Calculated properties

Formula, Case, Functional, Remark, 2D elastic constant C11 of one layer [N/m], 2D elastic constant C12 of one layer [N/m]
a bilayer of α-In2Se3 (fourfold side down) on α-In2Se3 (fourfold side up) sliding from AcBbA BcCaB to AcBbA CaAbC stacking, "at -2% biaxial strain, sites lettered from the bottom, anions in capitals", rev-vdW-DF2, not checked against measurements, 74.1, 32.2
a parallel bilayer of MoSe2 sliding from AbA BcB to AbA CaC stacking, "under a vertical pressure of 1 GPa, sites lettered from the bottom, anions in capitals", DFT-LDA, not checked against measurements, 124.4, 26.0